Simulation summary

1. Sr4HgSn2 (R-3m): HSE calculated E<sub>g</sub>^dir 0.99 eV
2. Ca<sub>4</sub>FeO<sub>5</sub> (Cm): r2SCAN+U calculated E<sub>g</sub>^dir 2.62 eV